We ran r²SCAN on Fe3Rh4Ge in P4/mmm (remark: the magnetic order is undecided) and found that its highest magnetic moment on any atom is 3.47 Bohr magnetons, its magnetisation μ0M is 0.43 T, its magnitude of the spin polarization at the Fermi level is 37 % and its FM stabilisation energy against the most favourable competing order is -1 meV per magnetic atom.
We ran r²SCAN on Al1 Fe14 V1 in No. 65 and found that its highest magnetic moment on any atom is 2.83 Bohr magnetons, its magnetisation μ0M is 2.06 T and its magnitude of the spin polarization at the Fermi level is 23 %.
When Ce1 Co3 Cu2 in No. 191 is calculated with r²SCAN, the highest magnetic moment on any atom is 1.69 Bohr magnetons, the magnetisation μ0M is 0.44 T and the magnitude of the spin polarization at the Fermi level is 49 %.
We ran r2SCAN+U on Fe2 Mg2 O24 P5 Ti2 V1 in No. 1 and found that its highest magnetic moment on any atom is 3.98 Bohr magnetons, its magnetisation μ0M is 0.00 T and its FM stabilisation energy against the most favourable competing order is -15 meV per magnetic atom.
We ran r²SCAN on Li12 Pa3 Se16 W1 in No. 1 (remark: the magnetic order is undecided) and found that its highest magnetic moment on any atom is 0.54 Bohr magnetons, its magnetisation μ0M is 0.02 T and its FM stabilisation energy against the most favourable competing order is 0.0 meV per magnetic atom.
When Ca1 Co3 Mg4 O32 P8 Sr4 in No. 1 is calculated with r2SCAN+U (remark: the magnetic order is undecided), the highest magnetic moment on any atom is 2.62 Bohr magnetons, the magnetisation μ0M is 0.06 T and the FM stabilisation energy against the most favourable competing order is -1 meV per magnetic atom.
We ran HSE06 on dicalcium ferrite (Ca2Fe2O5) in No. 46 and found that its highest magnetic moment on any atom is 3.92 Bohr magnetons, its magnetisation μ0M is 0.00 T and its FM stabilisation energy against the most favourable competing order is -223 meV per magnetic atom. Measurements on Ca2Fe2O5 (Pnma) find an ordered moment of 4.5 μB (for Fe, 4.2 K).
When Fe2O(BO3) warwickite in No. 14 is calculated with r2SCAN+U, the highest magnetic moment on any atom is 3.95 Bohr magnetons, the magnetisation μ0M is 0.00 T and the FM stabilisation energy against the most favourable competing order is -45 meV per magnetic atom.
When Cr11 Si24 V1 in No. 22 is calculated with r2SCANh, the highest magnetic moment on any atom is 0.44 Bohr magnetons, the magnetisation μ0M is 0.00 T and the FM stabilisation energy against the most favourable competing order is -2 meV per magnetic atom.
When monoclinic nickel arsenate is calculated with r2SCAN+U, the highest magnetic moment on any atom is 1.71 Bohr magnetons, the magnetisation μ0M is 0.00 T and the FM stabilisation energy against the most favourable competing order is -8 meV per magnetic atom.
We ran r²SCAN on Bi1 Mo1 O4 in No. 14 and found that its highest magnetic moment on any atom is 0.43 Bohr magnetons, its magnetisation μ0M is 0.14 T and its FM stabilisation energy against the most favourable competing order is 1.2 meV per magnetic atom.
We ran r²SCAN on MnCo3Ge2 in Pmma and found that its highest magnetic moment on any atom is 3.48 Bohr magnetons, its magnetisation μ0M is 0.49 T, its magnitude of the spin polarization at the Fermi level is 19 % and its FM stabilisation energy against the most favourable competing order is -9 meV per magnetic atom.
When B2 GdCd is calculated with r²SCAN, the highest magnetic moment on any atom is 7.39 Bohr magnetons, the magnetisation μ0M is 1.73 T, the magnitude of the spin polarization at the Fermi level is 0.00 % and the FM stabilisation energy against the most favourable competing order is 35 meV per magnetic atom.
We ran r²SCAN on Al1 Sn1 V6 in No. 200 and found that its highest magnetic moment on any atom is 1.32 Bohr magnetons, its magnetisation μ0M is 0.00 T, its magnitude of the spin polarization at the Fermi level is 0.00 % and its FM stabilisation energy against the most favourable competing order is -27 meV per magnetic atom.
When Ge2 Mn1 Se4 in No. 12 is calculated with r2SCAN+U+rVV10, the highest magnetic moment on any atom is 4.50 Bohr magnetons, the magnetisation μ0M is 0.00 T and the FM stabilisation energy against the most favourable competing order is -3 meV per magnetic atom.
We ran r²SCAN on clinopyroxene MgFeSi2O6 in No. 15 (remark: the magnetic order is undecided) and found that its highest magnetic moment on any atom is 3.45 Bohr magnetons, its magnetisation μ0M is 0.46 T and its FM stabilisation energy against the most favourable competing order is -3 meV per magnetic atom.